Task: estimate the r²SCAN result for BeZnSe₂ in #33 (at a pressure of 1.5 GPa).
Answer: atomic volume 19.4 Å³ per atom

Q: What does r2SCAN+rVV10 give for Mg₂Cd₃Se₅ in #119 (+0.5% (001) biaxial strain)?
A: The elastic strain energy is 0.176 meV/atom and the half-trace of the in-plane stress tensor (compression negative) is 0.203 GPa.